Calculated properties

Formula & Symmetry & Case & Functional & Result \\
\hline
Sr2PtZn3Ga4 & P-4m2 & neutral Pt-on-Zn antisite (5-fold site), 30-atom cell & HSE06 & N(E) within ~0.4 eV of E$_F$ 0.361 states/eV per atom \\
rock-salt NbC & Fm-3m & Ba substituting for Nb, 1 in 16 & vdW-DF3-opt2 & N(E) within ~0.4 eV of E$_F$ 0.375 states/eV per atom \\
orthorhombic intermetallic La$_3$LuNi$_4$Sn$_2$ & Amm2, orthorhombic & - & PBEsol & N(E) within ~0.4 eV of E$_F$ 0.692 states/eV per atom; excess enthalpy over a mechanical mixture of P4/mbm La$_2$Ni$_2$Sn and P4/mbm Lu$_2$Ni$_2$Sn 12.65 meV per atom \\
hexagonal molybdenum gallium carbide Mo$_2$Ga$_2$C & P6$_3$/mmc, hexagonal & vanadium at the Mo position, with 25% vanadium & LDA & N(E) within ~0.4 eV of E$_F$ 0.452 states/eV per atom \\
tetragonal intermetallic Fe$_9$Pt$_2$Ni & P4/mmm, tetragonal & neutral Fe-on-Pt antisite defect (Fe$_{\mathrm{Pt}}$), 48 atoms/cell & TM & N(E) within ~0.4 eV of E$_F$ 0.986 states/eV per atom; spin polarization around the Fermi energy -49.81 %; total spin moment m$_s$ of the cell 104 Bohr magnetons; largest atomic spin magnetic moment 2.726 Bohr magnetons \\
tetragonal silver selenide Ag$_5$Se$_4$ & I4/m, tetragonal & Sb at the Ag position (Sb$_{\mathrm{Ag}}$) (6-fold site), substitution level 1/15 & r2SCAN & N(E) within ~0.4 eV of E$_F$ 0.406 states/eV per atom \\
Zr6AuSn2 & P31m & - & rMS-RPBEl & N(E) within ~0.4 eV of E$_F$ 0.977 states/eV per atom \\
tetragonal nickel zinc phosphide Ni$_5$ZnP & P4/mmm, tetragonal & - & r2SCAN & N(E) within ~0.4 eV of E$_F$ 0.912 states/eV per atom \\
tetragonal vanadium tantalum oxide VTaO$_4$ & I$\bar{4}$m2, tetragonal & - & r2SCAN & N(E) within ~0.4 eV of E$_F$ 0.264 states/eV per atom; spin polarization around the Fermi energy 95.92 %; largest atomic spin magnetic moment 1.661 Bohr magnetons \\
TaSnPtS6 & - & sheet & PBEsol & N(E) within ~0.4 eV of E$_F$ 0.314 states/eV per atom \\
MgZn2-type Na$_2$Ba & - & W at the Na position (W$_{\mathrm{Na}}$) (site 1 of 2), substitution level 1/24 & HSE06 & N(E) within ~0.4 eV of E$_F$ 0.759 states/eV per atom \\
rhombohedral hafnium vanadium carbide Hf$_4$VC$_5$ & R$\bar{3}$m, rhombohedral & neutral missing Hf atom (Va$_{\mathrm{Hf}}$) (site 1 of 2), 30 atoms/cell & r2SCAN+SOC & N(E) within ~0.4 eV of E$_F$ 0.388 states/eV per atom \\
epsilon-Ti2N & P42/mnm & Nb substituting for Ti, 1 in 16 & PBEsol & N(E) within ~0.4 eV of E$_F$ 0.496 states/eV per atom \\
PdCoO$_2$ delafossite & - & neutral Co-on-Pd antisite defect (Co$_{\mathrm{Pd}}$), 28 atoms/cell & HSE06 & N(E) within ~0.4 eV of E$_F$ 0.096 states/eV per atom; spin polarization around the Fermi energy 10.45 %; total spin moment m$_s$ of the cell 3.017 Bohr magnetons; largest atomic spin magnetic moment 2.518 Bohr magnetons \\
Zr5AlPb2 & I4/mcm & - & HSEsol & N(E) within ~0.4 eV of E$_F$ 0.718 states/eV per atom \\
monoclinic Hf$_3$ZrSeTe$_7$ & Cm, monoclinic & - & r2SCAN+D3(BJ) & N(E) within ~0.4 eV of E$_F$ 0.205 states/eV per atom \\
monoclinic intermetallic IrAg$_2$Zn$_5$ & C2/m, monoclinic & neutral Ag-on-Ir antisite defect (Ag$_{\mathrm{Ir}}$), 32 atoms/cell & vdW-DF3-opt1 & N(E) within ~0.4 eV of E$_F$ 0.293 states/eV per atom \\
CuNiP & F-43m & - & LDA & N(E) within ~0.4 eV of E$_F$ 0.593 states/eV per atom \\
B2 PdAl & Pm-3m & Ni substituting for Pd, 1 in 16 & PBEsol & N(E) within ~0.4 eV of E$_F$ 0.343 states/eV per atom \\
trigonal HfZr$_3$Sb$_2$As$_2$ & P3m1, trigonal & Ge at the As position (Ge$_{\mathrm{As}}$) (next to 6 Zr), substitution level 1/8 & OFR2 & N(E) within ~0.4 eV of E$_F$ 0.367 states/eV per atom \\
monoclinic Sn$_3$Si$_4$C$_3$ & Cm, monoclinic & - & HSE12 & N(E) within ~0.4 eV of E$_F$ 0.130 states/eV per atom \\
triclinic Sc$_5$SeS$_5$ & P$\bar{1}$, triclinic & - & r2SCAN & N(E) within ~0.4 eV of E$_F$ 0.376 states/eV per atom \\
cubic intermetallic WNiAl$_2$ & Fm$\bar{3}$m, cubic & - & WC & N(E) within ~0.4 eV of E$_F$ 0.850 states/eV per atom \\
orthorhombic intermetallic Ti$_3$Co$_5$ & Pbam, orthorhombic & neutral interstitial H (H$_{\mathrm{i}}$), 32 atoms/cell & PBEsol & N(E) within ~0.4 eV of E$_F$ 0.785 states/eV per atom; largest atomic spin magnetic moment 0.000 Bohr magnetons \\